| compound | symmetry | case | theory | defect formation enthalpy ΔHf [eV] |
|---|---|---|---|---|
| monoclinic InAl5P5Sb | Cm, #8 | neutral V_P (site 3 of 5), 36-atom cell, from the pure elements | DFT (r2SCAN) | 4.46 |
| rhombohedral Cr3GaTiSe8 (chromium gallium titanium selenide) | R3m, #160 | neutral Ti_Cr, 26-atom cell, from the pure elements | DFT-PBEsol | -1.79 |